{"compound": "Ru₂CuZn₉", "space_group": "P4/mmm", "system": "neutral antisite ruthenium on the zinc sublattice (site 3 of 4), 48-atom cell", "method": "r2SCAN", "density of electronic states g(E) within roughly 0.4 eV on either side of the Fermi level [states/eV per atom]": 0.479}
{"compound": "HgZn₄S₃Te₂", "space_group": "R3m", "method": "PBEsol+D3(BJ)", "ΔEf [eV atom⁻¹]": -0.4}
{"compound": "LuPdAs", "space_group": "P31m", "system": "palladium-site gold, 1 in 9", "method": "TM", "remark": "doubtful: it includes the strain energy of another functional's geometry", "ΔE_sub [eV]": 1.2}
{"compound": "Pt₃NiAl₄", "space_group": "P4/mmm", "system": "platinum-site silver (14-fold site), 1 in 12", "method": "r2SCAN", "density of electronic states g(E) within roughly 0.4 eV on either side of the Fermi level [states/eV per atom]": 0.338}